First-principles data

1. an O vacancy with added 2 H near the interface of amorphous HfO2 on amorphous SiO2, 5.5 Å into the amorphous SiO2 from interface 1: HSE06 (remark: one site in one model; the passivant doesn't stay bonded at the defect; its depth differs with its charge; not checked against measurements) binding energy (positive if bound) relative to 2 separate atoms of interstitial H 4.0 Å into the amorphous SiO2 (Fermi level at the VBM of amorphous HfO2) -0.53 eV